r²SCAN+SOC run on Sc6Ga2O (Fm-3m, No. 225), neutral antisite Sc on the Ga sublattice, 36-atom cell, from the pure elements finished: energy of formation = 2.26 eV
MACE-MPA-0 (machine-learned potential) run on Ba5Sb3 (P63/mcm), neutral Ba vacancy (14-fold site), 32-atom cell, Sb-rich finished: energy of formation = -1.09 eV
DFT (r2SCAN) run on Sn6Ge5Si (P3m1, No. 156), neutral Ge monovacancy (site 2 of 5), 36-atom cell, from the pure elements finished: energy of formation = 0.36 eV
rev-vdW-DF2 run on YPtAs (P6_3/mmc, No. 194), neutral As interstitial, 36-atom cell, from the pure elements (remark: doubtful: it includes the strain energy of another functional's geometry) finished: energy of formation = 1.12 eV